Simulation summary

1. V4InAlC2 in P-6m2, no. 187, Ga-on-In substitution, 1 in 4: PBEsol D(E) averaged from about 0.4 eV below to about 0.4 eV above E_F 0.590 states/eV per atom
2. MnPt2Zn8(010) slab in Immm, no. 71, 3.5 Å film: optB88-vdW (remark: not the ground state; doubtful: it includes the strain energy of another functional's geometry) E_surf 1.4 J m-2
3. Ag3ZnIn8, (111) film, about 11 Å thick, with Ga for the outermost In: PBEsol mean nearest-neighbour (NN) spacing 2.768 angstrom, distance between the outermost atomic planes 8.643 angstrom, substituent–host NN distance in the slab 2.683 angstrom
4. V4Pd(100) slab in Fmmm, no. 69, 10.7 Å film: r2SCAN E_surf 2.5 J m-2